| crystal | symmetry | system | method | remark | result |
|---|---|---|---|---|---|
| adsorbed Si<sub>3</sub>H<sub>8</sub> on the Si-terminated CoSi<sub>2</sub>(111) slab with a preadsorbed iPr-dad coverage of 0.7 nm⁻² | - | 1.49 nm² cell, iPr-dad: 1,4-diisopropyl-1,4-diazabutadiene | rev-vdW-DF2 | this method missed its lab check on clean surfaces; the clean surface's cell may differ in width | change in adsorption energy relative to the clean surface (positive = weaker binding) -0.17 eV |
| monoclinic ZrO2 | P21/c | Cu on Zr's site, net spin 1 μB at charge 0 and 0 μB at charge -1 | HSE06 | the spin is unsure | ε(0/−1) − E<sub>v</sub> 1.08 eV; E<sub>c</sub> − ε(0/−1) 4.21 eV |
| the aqueous cleavage of the Ti-N bond of Ti(OOH)(OH)2-NHTi(OH)3 (a cluster model of titanium nitride in peroxide) by HCl | - | 3 further explicit waters, etchant at 1 mol/L, its parts already together, an alternative to the lowest path found, a path on which the metal first binds the new group | ωB97M-V/SMD//B3LYP-D4 | this method missed its lab check; rough, as a constrained structure stands in for a saddle; the metal has fewer neighbors than in many solids, so may react far more easily than its film; the metal may hold too few waters; ωB97M-V's barriers on metals are below measured ones; forms with a further bridge, which can be much lower, were left out | largest free energy barrier at 25 °C measured from the reactants or any preceding minimum 71.2 kJ mol⁻¹ |
| cubic SrTiO<sub>3</sub> (strontium titanium oxide) | Pm-3m | cleavage along the (110) plane, cubic perovskite structure, a cut that shares one atomic plane's atoms between the two sides, with O outermost on both sides | r²SCAN | not checked against measurements; in r2SCAN the structure is unstable, or nearly so, even before it's strained; may depend on the slab's thickness | work of cleavage into two relaxed (1×1) surfaces 2.53 J m-2 |
| gas-phase dissociation AsMe2(OiPr) → AsMe2 + OiPr | - | - | ωB97M-V//ωB97X-D3(BJ) | not checked against measurements | bond cleavage energy at 0 K 3.11 eV |
| amorphous SiOₓ with x = 1.75 (modelled as Si40O70) | - | reaction Si-O + HCl → Si-Cl + H-O of one molecule with one Si-O bond, at the bond with the lowest transition state found | r2SCAN+rVV10 | barely checked against measurements; the glass is a bond-switching model; probably about 0.2 eV too low, to judge by coupled cluster on molecules | activation barrier ΔE‡ referenced to the molecule's most stable precursor state at the bond 0.59 eV |
| zinc-blende AlAs | F-43m | Si on Al's site next to Si on Al's site, charge 0, atom: Si with 3 As at 2.40 Å and 3 Al at 2.94 to 2.96 Å, part of the defect | r²SCAN | - | QTAIM atomic charge of Si in the ground state 0.59 e |
| wurtzite-type Zn<sub>0.67</sub>Mg<sub>0.33</sub>O containing In at 4.17% of cation sites and charge-balancing cation vacancies at 2.08% of cation sites | - | stress-free, one quasi-random Zn29Mg16In2O48 cell, single domain | r²SCAN | not checked against measurements | piezoelectric coefficient e<sub>31</sub> -0.54 C m⁻²; piezoelectric coefficient e<sub>15</sub> -0.42 C m⁻²; clamped-film piezoelectric coefficient e<sub>31</sub>,f -1.69 C m⁻² |
| amorphous mixed oxide of indium, gallium and zinc in the atomic proportions 3:1:1 | - | O atom (neighbours Ga at 1.83 Å (which has 4 O), In at 2.09 Å (6 O), In at 2.27 Å (6 O); 2.55 Å from the defect) at an O vacancy with one H 2.1 Å away (charge -1; as H on metal; the missing O was bonded to 1 In and 3 Zn; the metals nearest to the vacant site are Zn at 1.6 Å, Zn at 1.9 Å, In at 2.0 Å, Zn at 2.7 Å and Zn at 3.3 Å) | r²SCAN | not checked against measurements; a learned potential made the glass; it may ionize in a larger cell; metals trap two of the electrons, and in HSE06 such forms are almost never as stable as charge +1; without the cell's charged background, about 0.2 eV higher per unit of positive charge; with the core hole its sign may differ | O 1s XPS binding energy shift (initial-state approximation) referenced to the mean of all O sites in the defect-free film -0.24 eV; initial-state O 1s core-level shift (CLS) from the same atom's binding energy in the pristine structure -0.46 eV |
| amorphous mixed oxide of indium, gallium and zinc in the atomic proportions 4:1:1 | - | O atom (bonded to 2 In, 1 Ga and 1 Zn; 2.83 Å from the defect) at an O vacancy holding one H (charge +1; as H on metal; the missing O was bonded to 3 In; nearest metals In at 2.1 Å, In at 2.2 Å, In at 2.9 Å, In at 3.7 Å and In at 3.7 Å) | r²SCAN | not checked against measurements; a learned potential made the glass; without the cell's charged background, about 0.2 eV higher per unit of positive charge; with the core hole its sign may differ | O 1s XPS binding energy shift (initial-state approximation) referenced to the mean of all O sites in the defect-free film -0.21 eV; initial-state O 1s core-level shift (CLS) from the same atom's binding energy in the pristine structure -0.13 eV |
| amorphous ternary oxide containing indium and zinc in a mole ratio of 1 to 5 | - | Zn atom (with a share of the trapped electrons; neighbours O at 1.97, 2.00 and 2.07 Å; nearest metal Zn at 2.51 Å; 1.81 Å from the defect) at an O vacancy (charge 0; the missing O was bonded to 4 Zn; nearest metals Zn at 1.6 Å, Zn at 1.8 Å, Zn at 1.8 Å, Zn at 2.2 Å and Zn at 2.7 Å) | HSE06 ΔSCF on r2SCAN geometries | not checked against measurements; a learned potential made the glass; it may ionize in a larger cell | Zn 2p core-level binding energy shift relative to the Zn average in the defect-free film -0.19 eV |
| PtF<sub>6</sub>* + Al* → PtF<sub>5</sub>* + AlF* on Pt(111) | - | - | r2SCAN+rVV10//rev-vdW-DF2 | this method puts whole depositions too far uphill | ΔE of reaction with adsorbates at infinite separation -3.24 eV |